formula & space group & functional & net moment [μB per atom] \\
\hline
CeRe4B4 & P42/n & PBE & 0.05 \\
orthorhombic Li4K2SbAs & Pmm2, #25 & r2SCAN & 0.00 \\
V5O6 & P-1 & r²SCAN+U & 0.00 \\
orthorhombic Pt2LuSi2 & Cmme, #67 & r2SCAN & 0.00 \\
orthorhombic Fe2NiF8 & Immm, #71 & PBE & 0.00 \\
monoclinic TlCs4Br5 & C2/m, #12 & r²SCAN+rVV10 & 0.00 \\
trigonal Ge2Te & P-3m1, #164 & r²SCAN+rVV10 & 0.00 \\
orthorhombic SnAuCa & Imm2, #44 & r2SCAN & 0.00 \\
tetragonal Li4GeV2SiO10 & P-4m2, #115 & r²SCAN+U & 0.00 \\
cubic PtMn3C & Pm-3m, #221 & r2SCAN & 0.00 \\
tetragonal WMnO4 & I4_1/a, #88 & r²SCAN+U & 0.00 \\
FrTaCl6 & F-43m & HSEsol & 0.00 \\
orthorhombic FeMn2Cl6 & Pnnm, #58 & r2SCAN & 0.00 \\
monoclinic TaBaLiSe4 & P2/m, #10 & r²SCANh & 0.00 \\
BaSb2O4 & C2221 & r²SCAN+rVV10 & 0.00 \\
cubic RuKBr6 & F-43m, #216 & r2SCAN & 0.00 \\